DFT results

WC predicts that the (110) surface of TiVO4 (space group C2221) (4.6 Å film) has a net magnetization of 0.17 μB/atom.

GGA-PBEsol predicts that P incorporated on the Se sublattice (next to 4 Hg) in MgHg3Se2Te2 (space group Pmm2, no. 25) (on 1 of 8 sublattice sites) has a substitutional energy of 1.10 eV.

r2SCAN+SOC predicts that a neutral Al vacancy in Ga3AlN2As2 (space group Pm) (32-atom cell, from the pure elements) (remark: doubtful: it includes the strain energy of another functional's geometry) has a formation energy E_f of 1.47 eV.

r2SCAN+D3(BJ) predicts that dehydroxylated pyrophyllite (Al2Si4O11) has an effective mass of electrons of 0.51 m_0.

r²SCAN gives Pd incorporated on the Au sublattice (next to 11 Au, 1 Pt and 1 Sr) in SrPtAu11 (space group P-1, no. 2) (on 1 of 22 sublattice sites) a substitutional energy of -0.08 eV.

MACE-MPA-0 (machine-learned potential) predicts that Na substituting for Ca in BaCaZnSe3 (space group Cmcm) (1 in 6) has a substitutional energy of 2.14 eV.

r²SCAN gives the (10-10) surface of Mg2YPd4Al (space group R-3m, no. 166) (d_slab = 6.5 Å) (remark: doubtful) a density of states within about 0.2 eV of the Fermi energy of 0.371 states/eV per atom.

HSE predicts that the (101) surface of MgPd5Ag4 (space group P4/mmm, no. 123) (d_slab = 9.3 Å) has a workfunction of 4.42 eV.

PBE0@PBE predicts that a neutral Te vacancy (site 4 of 4) in Cd5STe4 (space group Cm, no. 8) (supercell of 30 atoms) (remark: doubtful) has a calculated largest E_g near the Fermi energy of 1.700 eV.

LDA gives a neutral As vacancy (site 4 of 4) in Al2PAs (space group P3m1, no. 156) (64-atom cell, chemical potentials of the pure elements) (remark: doubtful: it includes the strain energy of another functional's geometry) a formation energy E_f of 4.05 eV.

mBEEF gives Se substituting for As (site 3 of 3) in Al5BN3As3 (space group P3m1) (1 in 12) (remark: doubtful: it includes the strain energy of another functional's geometry) a substitutional energy of -0.13 eV.

AM05 gives a neutral Pt self-interstitial in La6IrCoPt2 (space group R3, no. 146) (supercell of 30 atoms) a density of states within about 0.4 eV of the Fermi energy of 0.760 states/eV per atom.

HSE gives the (010) surface of Rb2NaMnO4 (space group P2_1/m, no. 11) (d_slab = 8.9 Å) a maximum local spin moment of 1.637 μB.

mBEEF gives Sc6CuTe2 (space group P-62m) a density of states within about 0.4 eV of the Fermi energy of 1.004 states/eV per atom.

PET-OMAD-S (machine-learned potential) predicts that K2NaBi (space group P6_3/mmc, no. 194) has an isotropic shear modulus μ (Hill approximation) of 8.60 GPa, a Hill Young's modulus E_H of 21.06 GPa, a single-crystal elastic constant C11 of 27.54 GPa, a single-crystal elastic constant C12 of 8.13 GPa, a single-crystal elastic constant C13 of 5.44 GPa and a single-crystal elastic constant C33 of 22.62 GPa.

r²SCAN predicts that NiCu5Al2 (space group Fddd, no. 70) has a lattice constant a of 7.112 Å, a unit-cell edge length b of 7.114 Å and a cell length c of 14.98 Å.

r2SCAN+D3(BJ) gives Ti5Zn2Al (space group I4/mmm) (remark: doubtful: it includes the strain energy of another functional's geometry) a formation enthalpy of -0.27 eV per atom.

r²SCAN predicts that a slab model of the (110) surface of Ag3CuAl2 (thickness: approx. 9 Å, indexing: ordered cell, substitution: Au for outermost Ag) (remark: doubtful) has a density of states within about 0.2 eV of the Fermi energy of 0.263 states/eV per atom.

LDA predicts that W incorporated on the Sn sublattice in Cu2HgSnTe4 (space group I-42m, no. 121) (on 1 of 4 sublattice sites) (remark: doubtful: it includes the strain energy of another functional's geometry) has a substitutional energy of 2.62 eV.

rev-vdW-DF2 predicts that As incorporated on the Ge sublattice (next to 5 Ge, 2 Mo and 3 W) in WMo4Ge10 (space group Fmmm, no. 69) (on 1 of 30 sublattice sites) (remark: doubtful: it includes the strain energy of another functional's geometry) has a substitutional energy of 0.10 eV.

r²SCAN gives a neutral Y vacancy (site 2 of 2) in CaY2ZrP4 (space group P2/m, no. 10) (supercell of 32 atoms) a density of states within about 0.4 eV of the Fermi energy of 0.358 states/eV per atom.

EAM (force field) predicts that Ti3Mo2 (space group R-3m, no. 166) has an isotropic shear modulus μ (Hill approximation) of 67.55 GPa, a Hill Young's modulus E_H of 175.4 GPa, a single-crystal elastic constant C11 of 257.3 GPa, a single-crystal elastic constant C12 of 103.3 GPa, a single-crystal elastic constant C13 of 78.73 GPa and a single-crystal elastic constant C33 of 268.0 GPa.

SevenNet-l3i5+D3(BJ) (machine-learned potential) gives In incorporated on the Cd sublattice (site 3 of 3) in CdI2 (space group P-3m1, no. 164) (on 1 of 12 sublattice sites) a substitutional energy of 0.21 eV.

HSE predicts that Se incorporated on the I sublattice in RbSr2O6I (space group R-3, no. 148) (on 1 of 4 sublattice sites) has a substitutional energy of 1.28 eV.

GGA-PBEsol gives Zn substituting for Co in Co2In3 (space group P-3m1) (1 in 12) a density of states within about 0.4 eV of the Fermi energy of 0.909 states/eV per atom, a spin polarization near E_F of -15.77 % and a maximum local spin moment of 0.377 μB.

OFR2 predicts that Er incorporated on the Nb sublattice in wolframite InNbO4 (on 1 of 4 sublattice sites) has a total spin moment m_s of the cell of 5 μB and a maximum local spin moment of 3.109 μB.

mBEEF predicts that Cl substituting for O (site 1 of 2) in Sr3IrO6 (space group R-3) (1 in 24) (remark: not the ground state; doubtful) has a calculated largest E_g near the Fermi energy of 0.240 eV.

r²SCAN predicts that Sb incorporated on the Te sublattice (site 3 of 4) in BeZn7Te8 (space group Amm2, no. 38) (12.5% Sb doping) has a lattice constant a of 8.409 Å, a unit-cell edge length b of 8.574 Å, a cell length c of 12.26 Å, an average bond length at the dopant site (4 nearest neighbors) of 2.566 Å and a change in cell volume per atom of -0.540 %.

GGA-PBEsol gives Sr2LaLuF10 (space group C2, no. 5) (remark: doubtful: the cell and its end members may not have kept one structure) an energy relative to the composition-weighted average of SrLuF5 and SrLaF5 in their C2/c forms of 8.031 meV/atom.

M08-HX predicts that LaGaSe2 (space group Pm) has a calculated largest E_g near the Fermi energy of 2.850 eV and a calculated energy separation between the highest filled and lowest empty states of 2.850 eV.

r2SCAN+SOC gives HfTa2AlC2 (space group P6_3/mmc, no. 194) a formation enthalpy of -0.80 eV per atom.

r²SCAN predicts that the (110) surface of RhPt5Pd4 (space group P4/mmm, no. 123) (d_slab = 5.8 Å) has a density of states within about 0.2 eV of the Fermi energy of 1.758 states/eV per atom.